## V10CoNi intermetallic in C2/m, no. 12
r²SCAN results
remark: doubtful: the cell and its end members may not have kept one structure
ΔH_mix relative to V5Co (Cmmm) and V5Ni (Cmmm): 2.198 meV atom⁻¹